crystal  system  method  remark  F-Al bond length (min) [Å]  d$_{max}$(F–Al) [Å]
amorphous Al$_2$O$_3$ with 7.2 F atoms/nm²  surface F atom (bonded to 2 Al; 0.2 Å above the adsorbate-free surface's top heavy atom) beside intact adsorbed SiF4, adsorbate coverage of 0.90 per nm²  r2SCAN+rVV10  one small patch, and a learned potential made the glass; the surface is metastable, as it has a lower form; at best metastable, as a reacted form is lower; a bond of the surface opens  1.83  1.91